Simulation summary

PET-MAD-S 1.6+D3(BJ) (machine-learned potential) run on K2HgSnSe4 (I-42m, no. 121), (100) surface plane, 12.0 Å thick film finished: γ_surf = 0.3 J/m²
r2SCAN+SOC run on ordered Hf0.5Ti1.5Cu (P4mm, no. 99) finished: near-Fermi-level density of states (DOS, window half-width ≈ 0.2 eV) = 0.479 states/eV per atom
r2SCAN run on Hf2TiN2 (C2/m), (001) surface, 11.3 Å film finished: vacuum work function = 3.1 eV
HSE06 run on W2RuIr4Cu (P3m1, no. 156), (11-20) surface plane, 5.5 Å thick film finished: vacuum work function = 4.7 eV
HSE06 run on Rh4Ni (I4/mmm, no. 139), C_i^× defect, Rh-rich limit, 25-atom supercell (remark: doubtful: it includes the strain energy of another functional's geometry) finished: E_form = 0.5 eV
HSE06 run on In3N2P (R3, no. 146) finished: theoretical ε(lowest unoccupied) − ε(highest occupied) = 0.062 eV
MACE-MPA-0 (machine-learned potential) run on Ni2GaS3 (Cc, no. 9) finished: arithmetic mean of the Voigt and Reuss shear moduli = 26.62 GPa, VRH Young's modulus = 71.76 GPa, Poisson's ratio from the Hill-averaged bulk and shear moduli = 0.348, longitudinal sound speed in the polycrystalline material = 5.060 km s⁻¹, transverse sound velocity v_t of the polycrystalline aggregate = 2.444 km s⁻¹, Debye characteristic temperature from elastic data = 314.5 K
r2SCAN run on WSi4C5 (R3m), neutral O interstitial, 40-atom cell finished: largest host-atom relaxation distance = 0.679 Å
r2SCAN run on CaWO4 (C2/c), Hf substituting for Ca, 1 in 4 (remark: doubtful: the moment doesn't fit the electron count, so bands are partly filled on this k-mesh) finished: theoretical largest spacing between adjacent energy levels near the Fermi level = 3.148 eV, theoretical ε(lowest unoccupied) − ε(highest occupied) = 0.000 eV
HSE06@PBE run on tetragonal TlS (I4/mcm, no. 140), (101) surface plane, 7.7 Å thick film finished: ionization energy = 5.5 eV
r2SCAN+rVV10 run on Mn2CoAl (F-43m, no. 216), W_Co defect, 12.5% W substitution (remark: doubtful) finished: total magnetization of the cell = 61 Bohr magnetons, largest single-site spin moment (m_max) = 3.649 Bohr magnetons
PET-MAD-S 1.6 (machine-learned potential) run on TiNbAu (P4/nmm, no. 129) finished: elastic stiffness constant C44 = 52.26 GPa, Poisson's ratio from the Hill-averaged bulk and shear moduli = 0.363, longitudinal sound speed in the polycrystalline material = 4.199 km s⁻¹, transverse sound velocity v_t of the polycrystalline aggregate = 1.949 km s⁻¹, Debye characteristic temperature from elastic data = 252.7 K
vdW-DF-cx run on Y4Au3Zn (P4/mmm, no. 123), (110) surface plane, 7.5 Å thick film finished: vacuum work function = 2.8 eV
PBEsol run on Ti2Mo2Rh (I4/mmm, no. 139), (110) surface plane, 4.4 Å thick film finished: vacuum work function = 4.4 eV
PBEsol run on Sc3PtNi2 (P4/mmm), (110) surface, 9.0 Å film finished: γ_surf = 1.4 J/m²
MACE-MPA-0 (machine-learned potential) run on MgPtIn4 (I4/mcm), Ni substituting for Pt, 1 in 4 finished: substitution energy E_sub = 1.3 eV